the aqueous equilibrium [Co(C6H6O7)(H2O)3] ⇌ [Co(C6H5O7)(H2O)3]⁻ + H⁺, ligand, in any protonation state: citrate / ωB97M-V/C-PCM//B3LYP-D4 with no outer waters and a literature proton hydration energy (remark: the same calculation in ωB97M-V/SMD missed its lab check) / pKa at 25 °C 3.8
loss of H⁺ from the neutral complex [VOF(OH)<sub>2</sub>] to give [VO<sub>2</sub>F(OH)]⁻ in water / ωB97M-V/SMD//B3LYP-D4 with no outer waters and a literature proton hydration energy (remark: this method missed its lab check; the method's mean absolute error on like measurements is 4.1 log units) / pKa at 25 °C -1.9 / standard Gibbs energy of reaction at 25 °C -10.7 kJ/mol